First-principles data

Formula  Symmetry  System  Method  Remark  Result
VAu3  Pm-3m  on the lattice of VPt3  r2SCAN  -  nearest-neighbor distance averaged over all atoms 2.756 Å; average Au-site bond length (12 nearest neighbors) 2.756 Å
molybdenum rhenium telluride (MoReTe4)  P2_1/m  -  SCAN  -  electronic density of states near the Fermi level (within about 0.4 eV) 0.408 states/eV per atom
BaSrScHfO6  F-43m  -  HSE06  -  lowest optical phonon frequency at Γ (imaginary shown as negative) -82.36 cm^-1
lithium vanadium bromide (LiVBr4)  P2/m  parallel spins  HSE06  doubtful  calculated VBM–CBM gap 2.29 eV
lanthanum copper oxide (La3CuO6)  P2/m  -  PBEsol  -  bulk elastic modulus 131 GPa
defect chalcopyrite manganese selenogallate  -  +1% strain along [001], no Poisson relaxation  HSE06  -  onset of the high-absorption region (α ≥ 10/μm) 3.587 eV; 589 nm reflectivity 19.49 %; real refractive index (589 nm) 2.581; k at 589 nm 0.000; real refractive index (193 nm) 2.433; k at 193 nm 1.737
Ca4TeSF4  Cmmm  +2.4% uniaxial strain along [010]  r2SCAN  -  median ħω of optical transitions 6.285 eV; strain energy Es 3.077 meV atom⁻¹; stress along the uniaxial loading direction (positive for tension) 2.495 GPa
CsRbAgBi  Amm2  -  HSE06  -  shear sound speed (polycrystalline) 1.035 km/s; θD from elastic constants 98.30 K